Calculated properties

compound; symmetry; theory; result
intermetallic RuPt8; I4/mmm, tetragonal; MACE-MPA-0 (machine-learned potential); "VRH shear modulus G 72.91 GPa; polycrystalline Young's modulus (Hill) 199.8 GPa; C11 361.5 GPa; C12 184.0 GPa; C13 222.8 GPa; C33 325.6 GPa"
ScNaS2O8; C2/m; MACE-MPA-0 (machine-learned potential); "VRH shear modulus G 21.34 GPa; polycrystalline Young's modulus (Hill) 52.71 GPa; Poisson's ratio (Hill) 0.235; polycrystalline longitudinal sound velocity 4.895 km s⁻¹; transverse elastic wave velocity in the polycrystal 2.881 km s⁻¹; θ_D from the mean sound velocity 394.5 K"